First-principles data

1. amorphous InGaZnO4 of low density (5.53 g/cm³), Zn atom (neighbours O at 1.92, 1.99 and 2.06 Å; H at 1.66 Å; nearest metal Zn at 3.21 Å; 1.66 Å from the defect) at an O vacancy holding one H (charge -1; as H on metal; the missing O was bonded to 1 In, 1 Ga and 2 Zn; nearest metals Zn at 1.9 Å, Ga at 1.9 Å, In at 2.3 Å, Zn at 2.4 Å and Ga at 3.5 Å): DFT-r2SCAN (remark: not checked against measurements; a learned potential made the glass; it may ionize in a larger cell; metals trap two of the electrons, and in HSE06 such forms are almost never as stable as charge +1; without the cell's charged background, about 0.2 eV higher per unit of positive charge; with the core hole its sign may differ) initial-state Zn 1s core-level binding energy shift relative to the Zn average in the defect-free film 0.30 eV, initial-state Zn 1s core-level binding energy shift relative to the same atom in the defect-free structure 0.13 eV